Crystal; Space group; System; Theory; Remark; Result
Ba2PtSe; P4/mmm; -; PBEsol; -; K_0 41 GPa
Mo3Rh; Pm-3n; -; r2SCAN; -; N(E) within ~0.2 eV of E_F 1.256 states/eV per atom
Ba2LaNbO6; R-3; -0.8% biaxial strain in the (0001) plane; r2SCAN; -; lattice strain Δd/d_0 of the (0001) planes 0.903 %
YBiO2I2; P4mm; +3% biaxial (001) strain at constant perpendicular cell length; LDA; -; "E_strain 18.84 meV per atom; avg. in-plane stress (+ = tension) 4.202 GPa"
MgAg2Al2; C2/m; biaxial ε_∥ = +3.6%, (001) plane; HSE06; -; lowest ω_opt(Γ) (< 0 if imaginary) 52.27 1/cm
SiGe; P4322; +1.2% uniaxial strain along [001]; r2SCAN; -; ⟨ε_⊥⟩ -0.311 %
Nb2CN; Amm2; -; PBEsol; -; volume 11.6 Å³/atom
Ti6HfNb2In3; Cmmm; +2.4% biaxial strain in the (001) plane, other dimensions held; HSE12+SOC; -; calculated band-gap energy 0.00 eV
TaRuNi4; F-43m; -; MACE-MPA-0 (machine-learned potential); without LO-TO splitting; ω_max(Γ) 380 1/cm
W3Co; Pm-3n; -; HSE12s; -; "N(E) within ~0.4 eV of E_F 0.390 states/eV per atom; spin polarisation in the vicinity of the Fermi level -4.55 %; largest local spin magnetic moment μ_spin 2.610 μ_B"
Ba3MgSe4; Pm-3m; -; r2SCAN; doubtful: the cell and its end members may not have kept one structure; ΔH_mix relative to MgSe (Fm-3m) and BaSe (Fm-3m) 205.2 meV per atom
In3Ga3P5Bi; Cm; -; r2SCAN+SOC; doubtful: the gap is so narrow that the bands may be crossed or inverted; calculated band-gap energy 0.04 eV
InGa2BP4; Cm; -; MS1; -; formation energy from the elements -0.19 eV/atom
Ge3SSe2; C2/c; -; HSE06; -; calculated direct gap E_g,dir 0.163 eV
Hg2Cd2Se3Te; Pm; -; Stillinger-Weber (force field); without LO-TO splitting; ω_max(Γ) 239 1/cm
YAgS2; P-421m; -; r2SCAN+D3(BJ); -; m_e* 0.50 m_e
MnIrCoGe; F-43m; under an applied pressure of 3 GPa; HSE06; -; calculated band-gap energy 0.00 eV
Na4SrP2; R-3m; -; optB88-vdW; -; volume 23.7 Å³/atom
NaTl4Br3I2; C2/m; -; HSE06; -; m_e* 0.49 m_e
HfV3C4; Pmm2; -; optB86b-vdW; -; calculated band-gap energy 0.00 eV
ZrHf3Al2C2; P3m1; -; r2SCAN+rVV10; -; N(E) within ~0.2 eV of E_F 0.292 states/eV per atom
Hf2C; P-31m; with the lattice vectors of Ta2C; rVV10; -; N(E) within ~0.2 eV of E_F 0.883 states/eV per atom
MgIn2; C2/c; -; N12; -; calculated band-gap energy 0.00 eV
HgZn5Te6; P3m1; -; PBEsol; -; volume 29.0 Å³/atom